Computed values

Hf<sub>4</sub>Bi<sub>4</sub>BaRb<sub>6</sub>O<sub>18</sub> (P2/m) by r2SCAN meta-GGA → bulk modulus K 48 GPa
Sn<sub>6</sub>Pt<sub>2</sub>Ni (Immm) by r2SCAN meta-GGA → bulk modulus K 101 GPa
Rb15Ga(BF4)Br9Cl6 (R3m) by r2SCAN+rVV10 → bulk modulus K 16 GPa
langasite-type Ba<sub>3</sub>Zn<sub>3</sub>TeO<sub>14</sub>P<sub>2</sub> by r2SCAN+rVV10 → bulk modulus K 90 GPa
CaNaSbO<sub>4</sub> (P4<sub>1</sub>22) by r2SCAN meta-GGA → bulk modulus K 84 GPa
CaY7Si8Te24 (R3) by r2SCAN meta-GGA → bulk modulus K 15 GPa
Li2MgTi3O8 (P4332) by r2SCAN meta-GGA → bulk modulus K 124 GPa
ScZrBi2 (R-3m) by r2SCAN+rVV10 → bulk modulus K 77 GPa
NbBiNa<sub>2</sub>O<sub>6</sub> (R3) by r2SCAN meta-GGA → bulk modulus K 74 GPa
ZrPt27Au17B6 (P3m1) by DFT-LDA → bulk modulus K 244 GPa
PbBa<sub>2</sub>B<sub>6</sub>O<sub>12</sub> (R-3) by r2SCAN meta-GGA → bulk modulus K 50 GPa
hexagonal Y2O2S (P-3m1) by r2SCAN+rVV10 → bulk modulus K 130 GPa
RbSbO<sub>3</sub> (P6<sub>3</sub>22) by r2SCAN+rVV10 → bulk modulus K 75 GPa
CsBa16O16 (Cmmm) by GGA-PBEsol → bulk modulus K 20 GPa
NiNbO3 (P-1) by r2SCAN+rVV10 → bulk modulus K 197 GPa
Pt<sub>2</sub>PdCo (P4/mmm) by r2SCAN meta-GGA → bulk modulus K 220 GPa